Computed values

tetragonal ZrRhPdAl(100) (I4̄m2, no. 119), film 6.2 angstroms in thickness | r2SCAN | mean NN distance 2.660 Å | film thickness (nucleus to nucleus) 4.471 Å | shortest interatomic contact 2.569 Å
cubic La₂Zr₂O₇ (Fd3̄m, no. 227), substitutional lutetium impurity at the lanthanum site, site fraction 1/8 | MACE-MPA-0 (machine-learned potential) | ΔE_sub 0.22 eV
rhombohedral NaBi₂TaO₆ (R3, no. 146), neutral tantalum antisite on the sodium site, 40-atom supercell, elemental reference states | LDA (remark: doubtful: it includes the strain energy of another functional's geometry) | formation energy 2.11 eV
rhombohedral Ba₄Ag₂Ga (R3̄m, no. 166), neutral vacant barium site (5-fold site), 28-atom supercell | r2SCAN | N(E) within ~0.4 eV of EF 0.795 states/eV per atom
tetragonal ordered CoIn₀.₂Al₀.₈(110) (P4/mmm, no. 123), film 6.0 angstroms in thickness | PBEsol | mean NN distance 2.440 Å | film thickness (nucleus to nucleus) 4.762 Å | shortest interatomic contact 2.380 Å
tetragonal MgTaRh₂ (I4/mmm, no. 139), neutral vacant tantalum site, 32-atom supercell, elemental reference states | HSE06 (remark: doubtful: it includes the strain energy of another functional's geometry) | formation energy 2.48 eV
monoclinic ordered Sn₀.₅Ge₀.₅C₄ (Cm, no. 8) | r2SCAN | formation energy 0.95 eV/atom
monoclinic LaTaO4 (P21/c), Sr substituting for La, 1 in 4 | PBEsol | net magnetic moment of the simulation cell (spin only) 0.947 Bohr magnetons | max. atomic spin moment ms 0.129 Bohr magnetons
tetragonal RhSn₂ (I4/mcm, no. 140), substitutional arsenic impurity at the tin site, As doping level: 25% | LDA | N(E) within ~0.4 eV of EF 0.464 states/eV per atom
CdCN2 (R-3m), (11-20) surface, 5.3 Å film | HSE06 | VBM depth below vacuum 5.62 eV
hexagonal Cs₃AuO (P6₃/mmc, no. 194) | vdW-DF-cx | formation energy -0.98 eV/atom
rhombohedral V₃Mn₂Al₂ (R3̄m, no. 166), neutral manganese antisite on the aluminum site, 28-atom supercell | r²SCAN+rVV10 (remark: doubtful) | N(E) within ~0.4 eV of EF 0.623 states/eV per atom | max. atomic spin moment ms 3.284 Bohr magnetons